Simulation summary

DFT-r2SCAN predicts that Ca2PtZn4Ga3 [P-4m2] has a number of electrons in occupied 4p states per Ga atom of 3.3 and a Ga 4p-band center vs. EF (occupied states) of -2.63 eV.

DFT-r2SCAN gives ScCo2Al10 [Cmcm] a ΔHf of -0.3 eV atom⁻¹.